According to r2SCAN+rVV10, Cs2LiScI6 (space group P-3m1) has a band gap pressure coefficient of -77.3 meV/GPa, a computed V(dE_g/dV) of 1.10 eV, a computed direct band gap deformation potential ∂Eg,dir/∂ln V of 1.10 eV and an incompressibility K of 14.2 GPa.
At the r2SCAN+rVV10 level, CuIn2AsTe2 (space group I-4m2) shows a band gap pressure coefficient of 70.5 meV/GPa, a computed V(dE_g/dV) of -3.84 eV, a computed direct band gap deformation potential ∂Eg,dir/∂ln V of -3.84 eV and an incompressibility K of 54.5 GPa.
At the r2SCAN+rVV10 level, MgMn3Se4 (space group Pmn21) shows a band gap pressure coefficient of -44.5 meV/GPa, a computed V(dE_g/dV) of 2.38 eV, a slope of ln(magnetic moment) vs. ln(volume) of 0.18 and an incompressibility K of 53.5 GPa.
At the r²SCAN level, Sr2GaSbO6 (space group Fm-3m) shows a band gap pressure coefficient of 73.5 meV/GPa, a computed V(dE_g/dV) of -12.6 eV, a computed direct band gap deformation potential ∂Eg,dir/∂ln V of -12.6 eV and an incompressibility K of 171 GPa.